First-principles data

H3O⁺-assisted cleavage of the Ge–O bond by HF in water for the GeF3-OGe(OH)3 cluster model of GeO2, extra explicit H2O: 3, etchant: 1 mol/L, preassociated, mechanism: associative by r2SCAN-D4/SMD//B3LYP-D4 (remark: this method missed its lab check; the change with temperature is unreliable) => log₁₀(k_TST/s⁻¹) per bond (80 °C, [preassociated etchant] = 1 M) 6.9
aqueous cleavage of the P-O bond of [P(O)(OH)2-OP(O)2(OH)]⁻ by water, in neat water with 3 additional explicit waters, direct route without adduct formation by PBE0-D3(BJ)/SMD//B3LYP-D4 (remark: this method missed its lab check; the change with temperature is unreliable) => log10 k (Eyring, per bond, k in s⁻¹, 80 °C, pure water) -5.4, log10 k (Eyring, per bond, k in s⁻¹, 160 °C, pure water) -1.9